{"compound": "ZnTa2N4", "space_group": "Fd-3m", "method": "r2SCAN meta-GGA", "elastic tensor component C11 [GPa]": 352, "elastic tensor component C12 [GPa]": 158, "elastic tensor component C44 [GPa]": 154}
{"compound": "CoP4O12", "space_group": "P-1, no. 2", "method": "r2SCAN+U", "elastic tensor component C24 [GPa]": 15.9, "elastic tensor component C25 [GPa]": -3.7, "elastic tensor component C26 [GPa]": -4.8, "elastic tensor component C34 [GPa]": -7.6, "elastic tensor component C35 [GPa]": -14.2, "elastic tensor component C36 [GPa]": 5.4}
{"compound": "Zn2SnGeN4", "space_group": "Pmn2_1, no. 31", "method": "r2SCAN meta-GGA", "elastic tensor component C44 [GPa]": 69.6, "elastic tensor component C55 [GPa]": 71.7, "elastic tensor component C66 [GPa]": 81.8}
{"compound": "C11H19NO4", "space_group": "P1, no. 1", "method": "r2SCAN+rVV10", "elastic tensor component C11 [GPa]": 25.4, "elastic tensor component C12 [GPa]": 16.9, "elastic tensor component C13 [GPa]": 6.6, "elastic tensor component C22 [GPa]": 23.9, "elastic tensor component C23 [GPa]": 9.8, "elastic tensor component C33 [GPa]": 18.9}
{"compound": "strontium calcium rhodium silicide SrCaRh2Si2", "space_group": "P4mm, no. 99", "method": "r2SCAN meta-GGA", "elastic tensor component C11 [GPa]": 158, "elastic tensor component C12 [GPa]": 58.8, "elastic tensor component C13 [GPa]": 24.9, "elastic tensor component C33 [GPa]": 24.4, "elastic tensor component C44 [GPa]": 33.1, "elastic tensor component C66 [GPa]": 86.7}
{"compound": "Na14Ba14CaN6", "space_group": "Fm-3m", "method": "r2SCAN meta-GGA", "elastic tensor component C11 [GPa]": 12.1, "elastic tensor component C12 [GPa]": 5.2, "elastic tensor component C44 [GPa]": 5.2}
{"compound": "Sc4Ru2ZnGa", "space_group": "R-3m", "method": "r2SCAN meta-GGA", "elastic tensor component C11 [GPa]": 190, "elastic tensor component C12 [GPa]": 89.8, "elastic tensor component C13 [GPa]": 79.5, "elastic tensor component C33 [GPa]": 199, "elastic tensor component C44 [GPa]": 40.7, "elastic tensor component C14 [GPa]": -13.3}
{"compound": "Sr5Ca5Mg2", "space_group": "C2/m", "method": "r2SCAN meta-GGA", "elastic tensor component C46 [GPa]": 0.1}